{"compound": "Yb3InC", "space_group": "Pm-3m", "system": "Ge_{C}, 1/7 substitution", "method": "r2SCAN", "remark": "doubtful", "density of states within about 0.4 eV of the Fermi energy [states/eV per atom]": 5.598}